r²SCAN predicts that an O atom (bonded to 1 In and 2 Ga; 2.83 Å from the defect) at interstitial H (charge -1; as H on metal; nearest metals Ga at 1.5 Å, Ga at 2.7 Å, Ga at 2.9 Å, In at 3.2 Å and Ga at 3.3 Å) in amorphous In-Ga oxide (In:Ga = 1:5) (remark: not checked against measurements; a learned potential made the glass; usually not the lowest form at this charge; includes a lasting rearrangement of the glass; without the cell's charged background, about 0.2 eV higher per unit of positive charge; with the core hole its sign may differ) has an initial-state O 1s binding energy relative to the average for oxygen in the defect-free film of -0.05 eV and a ΔE_B(O 1s, initial state) with respect to the same site in the defect-free cell of 0.03 eV.

r²SCAN gives an O atom (bonded to 3 In and 1 Ga; 2.59 Å from the defect) at interstitial H (charge +1; as a hydroxyl; nearest metals Ga at 2.4 Å, In at 2.6 Å, In at 2.7 Å, In at 2.8 Å and In at 3.1 Å) in indium gallium oxide (amorphous, 3 In per 1 Ga) (remark: not checked against measurements; a learned potential made the glass; without the cell's charged background, about 0.2 eV higher per unit of positive charge; with the core hole its sign may differ) an initial-state O 1s binding energy relative to the average for oxygen in the defect-free film of -0.33 eV and a ΔE_B(O 1s, initial state) with respect to the same site in the defect-free cell of 0.12 eV.

r²SCAN predicts that an O atom (bonded to 1 Ga and 3 Zn; to 1 Ga and 2 Zn without the defect; 2.84 Å from the defect) at interstitial H (charge -1; as H on metal; nearest metals Zn at 1.6 Å, Ga at 2.1 Å, Ga at 2.4 Å, Zn at 3.0 Å and Zn at 3.1 Å) in gallium zinc oxide (amorphous, 1 Ga per 1 Zn) (remark: not checked against measurements; a learned potential made the glass; usually not the lowest form at this charge; without the cell's charged background, about 0.2 eV higher per unit of positive charge; with the core hole its sign may differ) has an initial-state O 1s binding energy relative to the average for oxygen in the defect-free film of -0.35 eV and a ΔE_B(O 1s, initial state) with respect to the same site in the defect-free cell of 0.18 eV.

r²SCAN gives an O atom (bonded to 3 In and 1 Ga; 3.94 Å from the defect) at interstitial H (charge -1; as H on metal; nearest metals In at 1.8 Å, In at 2.0 Å, Ga at 3.2 Å, Zn at 3.3 Å and Ga at 3.5 Å) in a-In–Ga–Zn–O with cation ratio In:Ga:Zn = 3:1:1 (remark: not checked against measurements; a learned potential made the glass; usually not the lowest form at this charge; without the cell's charged background, about 0.2 eV higher per unit of positive charge; with the core hole its sign may differ) an initial-state O 1s binding energy relative to the average for oxygen in the defect-free film of 0.49 eV and a ΔE_B(O 1s, initial state) with respect to the same site in the defect-free cell of -0.03 eV.

r²SCAN gives an O atom (bonded to 1 Ga and 3 Zn; 3.11 Å from the defect) at an O vacancy (charge 0; the missing O was bonded to 4 Zn; nearest metals Zn at 1.5 Å, Zn at 1.6 Å, Zn at 1.9 Å, Zn at 2.2 Å and Zn at 3.1 Å) in gallium zinc oxide (amorphous, 1 Ga per 2 Zn) (remark: not checked against measurements; a learned potential made the glass; with the core hole its sign may differ) an initial-state O 1s binding energy relative to the average for oxygen in the defect-free film of 0.20 eV and a ΔE_B(O 1s, initial state) with respect to the same site in the defect-free cell of 0.03 eV.

r²SCAN predicts that an O atom (bonded to 1 In, 1 Ga and 1 Zn; 2.71 Å from the defect) at interstitial H (charge +1; as a hydroxyl; nearest metals Zn at 2.3 Å, Ga at 2.5 Å, Zn at 2.5 Å, In at 2.7 Å and Ga at 2.9 Å) in amorphous In-Ga-Zn oxide (In:Ga:Zn = 2:1:2) (remark: not checked against measurements; a learned potential made the glass; without the cell's charged background, about 0.2 eV higher per unit of positive charge; with the core hole its sign may differ) has an initial-state O 1s binding energy relative to the average for oxygen in the defect-free film of -0.40 eV and a ΔE_B(O 1s, initial state) with respect to the same site in the defect-free cell of -0.19 eV.

r²SCAN predicts that an O atom (bonded to 3 In and 1 Ga; 3.50 Å from the defect) at an O vacancy holding two H (charge 0; as two H on metals; the missing O was bonded to 2 Ga and 1 Zn; nearest metals Ga at 1.6 Å, Ga at 2.1 Å, Zn at 2.1 Å, Ga at 3.2 Å and In at 3.5 Å) in amorphous In-Ga-Zn oxide (In:Ga:Zn = 10:1:1) (remark: not checked against measurements; a learned potential made the glass; includes a lasting rearrangement of the glass; with the core hole its sign may differ) has an initial-state O 1s binding energy relative to the average for oxygen in the defect-free film of 0.52 eV and a ΔE_B(O 1s, initial state) with respect to the same site in the defect-free cell of -0.14 eV.

r²SCAN gives an O atom (bonded to 4 Zn; 2.85 Å from the defect) at two interstitial H from a split H2 (charge 0; as one H on metal and a hydroxyl; the metals nearest to either H are Zn at 1.6 Å, Zn at 2.4 Å, Zn at 2.4 Å, Zn at 2.5 Å and In at 2.6 Å) in indium zinc oxide (amorphous, 1 In per 2 Zn) (remark: not checked against measurements; a learned potential made the glass; with the core hole its sign may differ) an initial-state O 1s binding energy relative to the average for oxygen in the defect-free film of -0.10 eV and a ΔE_B(O 1s, initial state) with respect to the same site in the defect-free cell of -0.03 eV.

r²SCAN gives an O atom (bonded to 3 Ga; 2.82 Å from the defect) at an O vacancy (charge 0; the missing O was bonded to 2 Ga and 1 Zn; nearest metals Ga at 1.4 Å, Ga at 1.6 Å, Zn at 2.3 Å, Ga at 2.8 Å and Ga at 3.2 Å) in gallium zinc oxide (amorphous, 5 Ga per 1 Zn) (remark: not checked against measurements; a learned potential made the glass; with the core hole its sign may differ) an initial-state O 1s binding energy relative to the average for oxygen in the defect-free film of 0.07 eV and a ΔE_B(O 1s, initial state) with respect to the same site in the defect-free cell of -0.16 eV.

r²SCAN predicts that an O atom (bonded to 3 In; 3.13 Å from the defect) at interstitial H (charge -1; as H on metal; nearest metals Ga at 1.6 Å, In at 2.8 Å, In at 3.1 Å, In at 3.3 Å and Ga at 3.3 Å) in amorphous In-Ga-Zn oxide (In:Ga:Zn = 4:1:1) (remark: not checked against measurements; a learned potential made the glass; usually not the lowest form at this charge; without the cell's charged background, about 0.2 eV higher per unit of positive charge; with the core hole its sign may differ) has an initial-state O 1s binding energy relative to the average for oxygen in the defect-free film of -0.57 eV and a ΔE_B(O 1s, initial state) with respect to the same site in the defect-free cell of -0.01 eV.

r²SCAN gives an O atom (bonded to 1 In and 3 Zn; 3.02 Å from the defect) at interstitial H (charge -1; as a hydroxyl; nearest metals Zn at 2.2 Å, In at 2.4 Å, In at 2.6 Å, Zn at 2.7 Å and Zn at 2.8 Å) in a-In–Ga–Zn–O with cation ratio In:Ga:Zn = 2:1:3 (remark: not checked against measurements; a learned potential made the glass; it may ionize in a larger cell; metals trap two of the electrons, and in HSE06 such forms are almost never as stable as charge +1; without the cell's charged background, about 0.2 eV higher per unit of positive charge; with the core hole its sign may differ) an initial-state O 1s binding energy relative to the average for oxygen in the defect-free film of -0.20 eV and a ΔE_B(O 1s, initial state) with respect to the same site in the defect-free cell of -0.10 eV.

r²SCAN gives an O atom (bonded to 3 In and 1 Ga; 3.09 Å from the defect) (the higher in shift of 2 such) at interstitial H (charge +1; as a hydroxyl; nearest metals Ga at 2.4 Å, In at 2.6 Å, Ga at 2.7 Å, Ga at 3.1 Å and Ga at 3.2 Å) in a-In–Ga–Zn–O with cation ratio In:Ga:Zn = 3:2:1 (remark: not checked against measurements; a learned potential made the glass; includes a lasting rearrangement of the glass; without the cell's charged background, about 0.2 eV higher per unit of positive charge; with the core hole its sign may differ) an initial-state O 1s binding energy relative to the average for oxygen in the defect-free film of 0.19 eV and a ΔE_B(O 1s, initial state) with respect to the same site in the defect-free cell of 0.04 eV.